Formula  System  Functional  Remark  d_min(Cl_ads-Hf_surf) [Å]  d_min(W_ads-O_surf) [Å]  Shortest H-bond distance r(H···Cl), surface O-H donor [Å]  Largest change in d(W–Cl) from the free to the adsorbed molecule [Å]
WCl5 adsorbed on amorphous HfO2 with 6.7 OH per nm²  coverage 0.84 per nm², intact  r2SCAN+rVV10  one small patch, and a learned potential made the glass; a bond of the surface opens  2.76  1.79  2.11  0.284